DFT results

HSEsol gives the (11-20) surface plane of lanthanum iron tin oxide La2FeSnO6 [R-3] (film 8.7 angstroms in thickness) (remark: not the ground state) a largest on-site spin moment of 4.052 μ_B.
PBEsol gives Mn6Fe2Co intermetallic [Immm] an E_f of 0.08 eV atom⁻¹.
optB88-vdW gives Mo at the Nb position (site 3 of 3) in Nb3HfCN2 [C2] (1 of 15 replaced) a mean density of states in a window of roughly ±0.4 eV centred on E_F of 0.416 states/eV per atom.
HSE06 gives ScTaN2O [Ima2] a theoretical energy band gap of 1.62 eV.
PBEsol predicts that the (10-11) surface plane of barium vanadium fluoride BaV2F6 [P-31m] (film 14.3 angstroms in thickness) (remark: not the ground state) has a largest on-site spin moment of 2.363 μ_B.
r2SCAN predicts that the (110) surface plane of CaYRh2 intermetallic [P4/mmm] (film 7.1 angstroms in thickness) has a vacuum work function of 3.63 eV.
HISS gives the (11-20) surface of SrPtPoO6 [P312] (10.8 Å film) an electron affinity (EA) of 5.58 eV.
r2SCAN predicts that ordered LiNbSe1.5S0.5 [P3m1] has an E_f of -1.31 eV atom⁻¹.